Simulation summary

- Br⁻ + SiClBr2⁺ ion-pair channel of gas-phase SiClBr3 under electron impact: r2SCAN-D4//ωB97X-D3(BJ) (remark: not checked against measurements) 0 K thermochemical threshold energy 8.17 eV
- amorphous HfO2 with 6.7 OH groups/nm², surface O atom (bonded to 2 H and Hf; donating 2 H bonds to O; 1.2 Å below the adsorbate-free surface's top heavy atom) beside reacted CF3COOH (split into C2F3O2 (on Hf) and H (on O)), adsorbate coverage of 0.84 per nm²: r2SCAN on r2SCAN+rVV10 geometries (remark: one small patch, and a learned potential made the glass; other products may be lower) ground-state QTAIM charge of O -1.35 e, Bader charge of O with the core hole (hole charge included) -0.98 e
- amorphous SiO2 with 4.1 OH/nm², acetone adsorbed, cell footprint 1.45 nm², gas pressure set to 10 Pa: transition-state theory on rev-vdW-DF2//r2SCAN+rVV10 (remark: not checked against measurements; one patch of a glass that a learned potential made; the slab has a lower form) log10 of the equilibrium fractional coverage by the intact molecule at 250 °C, ignoring reactions -3.1
- H-terminated 4H-SiC(0001) (one H per surface Si atom), etch step (*C)SiH3 + H(g) → *C• + SiH4(g) (H• breaking the last Si-C back bond, from the Si side; once the site has reacted with 2 H2), A_cell = 0.98 nm²: HSE06-D3(BJ)//r2SCAN+rVV10 (remark: this method missed its lab check on barriers; a lower path may exist; on the hexagonally stacked one of this polytype's two terraces; other bonds change too; semilocal DFT tends to lower or remove radicals' barriers) reaction barrier measured from the adsorbed initial state 0.24 eV, TS energy relative to isolated reactants 0.22 eV, effective activation energy Ea,eff (largest rise from any state to any subsequent state, desorption included) 0.35 eV